Calculated properties

Formula & Symmetry & System & Theory & Result \\
\hline
orthorhombic RbNaAuAs & Ama2 & - & r²SCAN+D4 & minimum optical phonon frequency ω$_{min}$ at the Γ point (imaginary modes negative) 43.55 1/cm; average electronic part of the relative permittivity 7.442; long-wavelength refractive index n$_∞$ averaged over polarisation directions 2.728 \\
tetragonal MgAt$_2$ & P4$_2$/nmc & - & HSE06+D3 & minimum optical phonon frequency ω$_{min}$ at the Γ point (imaginary modes negative) 13.36 1/cm \\
NaKTe & P-62m & - & DFT-PBEsol & minimum optical phonon frequency ω$_{min}$ at the Γ point (imaginary modes negative) -40.61 1/cm \\
orthorhombic Cr$_2$FeAl & Pmmm & (001)-plane biaxial strain: +1.2% & PET-OMat-S (machine-learned potential) & minimum optical phonon frequency ω$_{min}$ at the Γ point (imaginary modes negative) 142.2 1/cm \\
tetragonal ZrNbP & I4/mmm & - & hybrid DFT (HSE06) & minimum optical phonon frequency ω$_{min}$ at the Γ point (imaginary modes negative) 138.0 1/cm \\
tetragonal TaRu$_2$Sb & P4/mmm & - & DFT-PBEsol & minimum optical phonon frequency ω$_{min}$ at the Γ point (imaginary modes negative) -68.80 1/cm \\
CoPt4Ni & P4/mmm & +2.25% uniaxial strain along [100], other dimensions held & MACE-MPA-0 (machine-learned potential) & minimum optical phonon frequency ω$_{min}$ at the Γ point (imaginary modes negative) 60.73 1/cm \\
Co2IrSi3 & P4/mmm & on the lattice of Ru2IrSi3 & DFT (r2SCAN) & minimum optical phonon frequency ω$_{min}$ at the Γ point (imaginary modes negative) 65.40 1/cm \\
MoS3 & Imma & -2% biaxial strain in the (001) plane & hybrid DFT (HSE06) & minimum optical phonon frequency ω$_{min}$ at the Γ point (imaginary modes negative) -316.4 1/cm \\
rhombohedral LaCo$_4$Al$_3$ & R$\bar{3}$m & - & hybrid DFT (HSE06) & minimum optical phonon frequency ω$_{min}$ at the Γ point (imaginary modes negative) 70.30 1/cm \\
BiMoN3 & Cmcm & -3% biaxial strain in the (001) plane & DFT (r2SCAN) & minimum optical phonon frequency ω$_{min}$ at the Γ point (imaginary modes negative) 18.89 1/cm \\
monoclinic ScHfTi$_2$C$_4$ & P2/m & - & SevenNet-l3i5 (machine-learned potential) & minimum optical phonon frequency ω$_{min}$ at the Γ point (imaginary modes negative) 148.9 1/cm \\
Mg2Sc2Zr & I4/mmm & - & hybrid DFT (HSE06) & minimum optical phonon frequency ω$_{min}$ at the Γ point (imaginary modes negative) 126.1 1/cm \\
tetragonal Si$_5$CGe$_4$ & I$\bar{4}$m2 & pressure: 6 GPa & DFT (r2SCAN) & minimum optical phonon frequency ω$_{min}$ at the Γ point (imaginary modes negative) 78.54 1/cm \\
cubic CuIrGa$_2$ & Fm$\bar{3}$m & - & DFT-PBEsol & minimum optical phonon frequency ω$_{min}$ at the Γ point (imaginary modes negative) 96.90 1/cm \\
ZrTi2B2 & I4/mmm & - & DFT-PBEsol & minimum optical phonon frequency ω$_{min}$ at the Γ point (imaginary modes negative) 192.0 1/cm; ρ$_{ab}$ (phonon-limited, 300 K) 25.65 uOhm cm; phonon-induced electrical resistivity in the c direction at 300 K 25.82 uOhm cm; dimensionless electron–phonon coupling λ$_{el}$-ph 0.600; conduction-electron mean free path at 300 K 3.433 nm \\